compound; case; functional; remark; formation energy (charge -1) [eV]
F at an interstitial site in amorphous InGaZnO₄ formed by cooling at 270 K/ps; site where it relaxes to a fluoride ion in charge state -1, F coordinated to two In atoms at 2.09 and 2.26 Å, E_F at the CBM, relative to ½F₂; r²SCAN; "a learned potential made the glass; not checked against measurements; one site in one model"; -3.92